Simulation summary

compound, symmetry, theory, remark, mixing energy relative to BaCdPCl and BaCdPBr in the R3m structure [meV per atom]
rhombohedral ordered BaCdPBr0.75Cl0.25, R3m, HSE06+D3(BJ), doubtful: it includes the strain energy of another functional's geometry, 1.268
Ba2Cd2P2BrCl, Pm, r2SCAN+D3(BJ), doubtful: it includes the strain energy of another functional's geometry, 1.247